* InGaZnO4 [P2/m], interstitial H, Ga and Zn ordered in rows, charge +1, atom: Zn with 5 O at 1.93 to 2.26 Å, 2.2 Å from the defect: r2SCAN Zn Bader charge q (ground state) 1.33 e, change in Zn Bader charge relative to the perfect crystal 0.00 e
* Al5Y3O12 garnet, As_{Al} center, on the 16a site with 6 O neighbours at a mean 1.92 Å: HSE06 (remark: a further charge may be stable) most positive stable charge 2 e, lowest stable charge state 0.00 e
* W [Im-3m, cubic], C–vacancy complex, C next to 5 W: r2SCAN C LVM energy (lowest of 3 modes, fixed host) 67 meV, second-lowest of the three local vibrational mode energies of C (host atoms fixed) 76 meV, highest C vibrational frequency ħω in the rigid-lattice approximation 76 meV
* Zr in place of Hf at the 180° domain wall on (010) in polar orthorhombic (Pca21) HfO2, with the tetragonal pattern reversed and the polar layers in register, which is locally Pbca, at -2% biaxial strain across the polar axis, charge 0, defect at (0, 0, 0) of the non-polar parent's cell, one defect per 52 Å² of wall: r2SCAN+rVV10 (remark: not checked against measurements) defect binding energy at the domain wall, where positive values favor binding 0.002 eV, absolute value of the defect energy difference between the two domains 0.000 eV